First-principles data

- double perovskite Ca₂CrWO₆: HSE06 (remark: the magnetic order is undecided) maximum atomic magnetic moment μ_max 2.36 μ_B, magnetisation μ_0M 0.21 T
- Ba₃Bi₂O (barium bismuth oxide) in No. 55, spin polarization neglected: r2SCAN calculated direct gap E_g^dir 0.47 eV
- Cd₄MnSeS₄ in No. 82: r2SCAN+rVV10 V/N 25 A^3/atom
- Sr₄Ir₃O₁₀ (strontium iridium oxide) in No. 14: r2SCAN density 7.82 g/cm3, E_compound − E_competing phases 22 meV atom⁻¹, cohesive energy 5.32 eV atom⁻¹, density of states at the Fermi level 0.27 per eV per atom
- La₂₄InTi₇O₄₈ (lanthanum indium titanium oxide) in No. 1: HSE06 (remark: the magnetic order is undecided) magnetic moment 0.0 Bohr magnetons per atom
- Ag₂B₂TeS₃ in No. 5: r2SCAN magnetic moment 0.0 Bohr magnetons per atom
- RbTl3(IO3)6 in P-1, (10-1) surface: r2SCAN (remark: may be polar) specific surface energy 0.3 J m⁻²
- Mg₃AuAl₄(HPO₄)₄(PO₄)₄·8H₂O (1-11) in No. 1: r2SCAN (remark: may be polar) specific surface energy 0.6 J m⁻²